crystal, case, functional, force pulling the GeH2 fragment back toward the surface at 13.99 fs [eV/Å], force pulling the GeH2 fragment back toward the surface at 31.59 fs [eV/Å], force pulling the GeH2 fragment back toward the surface at 51.39 fs [eV/Å], force pulling the GeH2 fragment back toward the surface at 82.85 fs [eV/Å], force pulling the GeH2 fragment back toward the surface at 142.75 fs [eV/Å]
H/Si0.5Ge0.5(100)-(2×1) (1 H per dimer atom) + HCl (0.8 nm⁻²), "recoil ejection of GeH2 from the surface, kick along the outward normal to the group GeH2 as a whole, which has 1 Ge-Si and 1 Ge-Ge bonds to the surface and whose Ge lies 1.76 Å below the highest atom, 1.22 nm² cell at 0 K, one trajectory after a recoil of 5.417 eV", r2SCAN molecular dynamics, 2.60, 3.22, 2.91, 1.16, 0.48